We ran DFT (PBEsol) on a (010)-oriented surface of orthorhombic Cu<sub>2</sub>ClBr (Pmc2<sub>1</sub>, No. 26) (d<sub>slab</sub> = 6.6 Å) and found that its ionization energy is 5.06 eV.
When a N-for-S substitution (NS) in trigonal HfSnSSe<sub>3</sub> (P3m1, No. 156) (substituted fraction x = 1/4) is calculated with PBE+D3(BJ), the unit-cell edge length a is 3.693 Å, the cell parameter along the c axis is 11.87 Å, the mean dopant–neighbour distance over the 3 closest atoms is 2.184 Å and the relative change in volume per atom is -3.267 %.
When a vanadium-for-Ti substitution in tetragonal ZrTi<sub>4</sub>N<sub>5</sub> (I4/m, No. 87) (substituted fraction x = 1/16) is calculated with PET-OMat-S (machine-learned potential), the energy of substitution is 1.54 eV.
We ran DFT-LDA on hexagonal Nb<sub>3</sub>Te<sub>4</sub> (P6<sub>3</sub>/m, No. 176) (remark: doubtful: it includes the strain energy of another functional's geometry) and found that its E<sub>f</sub> is -0.47 eV per atom.
We ran WC on a neutral Zr-on-Hf antisite (ZrHf) (next to 2 S and 4 Se) in a sheet of Hf<sub>2</sub>ZrS<sub>3</sub>Se<sub>3</sub> (supercell of 27 atoms) (remark: doubtful) and found that its ionization energy is 5.80 eV.
When K3RbNi2O4 (Amm2) is calculated with DFT (PBE), the net magnetization is 0.40 Bohr magnetons per atom.
When an Au-for-Hg substitution (AuHg) in trigonal HgZn<sub>3</sub>S<sub>3</sub>Se (P3m1, No. 156) (substituted fraction x = 1/4) is calculated with PBE+D3(BJ) (remark: doubtful: the moment doesn't fit the electron count, so bands are partly filled on this k-mesh), the total spin moment per cell is 0.556 μ_B and the maximum spin magnetic moment on a single atom is 0.153 μ_B.
We ran DFT (PBEsol) on monoclinic In<sub>4</sub>Ga<sub>2</sub>P<sub>3</sub>Sb<sub>3</sub> (C2, No. 5) and found that its E<sub>f</sub> is -0.14 eV per atom.
We ran mBJ on trigonal Pb<sub>3</sub>HfZrTiO<sub>9</sub> (P3m1, No. 156) and found that its direction-averaged hole mass m<sub>h</sub> (harmonic mean) is 0.774 m0.
When rhombohedral In<sub>2</sub>ScGaO<sub>6</sub> (R3, No. 146) is calculated with HSE06 hybrid DFT, the calculated widest band gap in the vicinity of the Fermi level is 4.039 eV and the calculated energy gap between occupied and unoccupied states is 4.039 eV.
When a freestanding sheet of monoclinic BiSb<sub>3</sub>Te<sub>6</sub> (Pm, No. 6) (N = 2 layers) is calculated with DFT-LDA, the EA is 4.64 eV.
We ran DFT (PBEsol) on a (110)-oriented surface of double perovskite Cs<sub>2</sub>AgInF<sub>6</sub> (Fm-3m, No. 225) (d<sub>slab</sub> = 9.6 Å) and found that its EA is 3.91 eV.